First-principles data

[HSE06] wolframite-type ZnWO4: minimum first-shell distance around Zn = 2.049 angstrom, longest Zn–X distance (X = first-shell neighbor) = 2.239 angstrom
[GAM] MnFe2PtCo2 in Cmmm (remark: doubtful: the cells may differ in a second way, such as a distortion that only some of them made, so their differences needn't come from the stated change): magnetization M = 2.32 μ_B/atom